| Compound | Space group | Case | Method | Remark | Result |
|---|---|---|---|---|---|
| OsSe4 | C2/m | - | r2SCAN | - | theoretical density 7.630 g/cm³; average nearest-neighbor distance ⟨dNN⟩ 2.438 Å; a 11.86 Å; b-axis length 3.836 Å; c-axis lattice parameter 4.954 Å; cell angle beta (conventional cell) 102.1 degrees |
| MgZn5Se6 | P3m1 | - | PBEsol | - | theoretical density 4.964 g/cm³; average nearest-neighbor distance ⟨dNN⟩ 2.449 Å; a 4.015 Å; c-axis lattice parameter 19.77 Å; average distance from the Se site to its 4 nearest neighbors 2.463 Å |
| TaPt6Sn | P4/mmm | - | r2SCAN | - | theoretical density 19.03 g/cm³; average nearest-neighbor distance ⟨dNN⟩ 2.776 Å; a 3.994 Å; c-axis lattice parameter 8.043 Å; average distance from the Sn site to its 12 nearest neighbors 2.881 Å |
| Ge3Pb5 | Fmm2 | - | r2SCAN | - | theoretical density 7.617 g/cm³; average nearest-neighbor distance ⟨dNN⟩ 2.673 Å; a 8.902 Å; b-axis length 9.213 Å; c-axis lattice parameter 13.33 Å; average distance from the Pb site to its 4 nearest neighbors 2.898 Å |
| Cu2Sn3GeTe6 | C2/m | - | r2SCAN | - | theoretical density 6.872 g/cm³; average nearest-neighbor distance ⟨dNN⟩ 2.892 Å; a 18.38 Å; b-axis length 4.228 Å; c-axis lattice parameter 8.455 Å; cell angle beta (conventional cell) 103.5 degrees |
| Pt3Au2Ga2 | R-3m | - | PBEsol | - | theoretical density 16.39 g/cm³; average nearest-neighbor distance ⟨dNN⟩ 2.616 Å; a 4.307 Å; c-axis lattice parameter 21.17 Å; average Pt-site bond length (first coordination sphere) 2.773 Å |
| ordered Cs0.5Li1.5S | P-4m2 | - | PBEsol | - | theoretical density 2.600 g/cm³; average nearest-neighbor distance ⟨dNN⟩ 2.764 Å; a 4.594 Å; c-axis lattice parameter 6.592 Å; average distance from the Li site to its 4 nearest neighbors 2.764 Å |
| Ni5B2 | Cmmm | spins antiparallel between neighbouring (100) planes | r2SCAN | doubtful: a label or description may not fit the structure that was computed | theoretical density 8.225 g/cm³; average nearest-neighbor distance ⟨dNN⟩ 2.043 Å |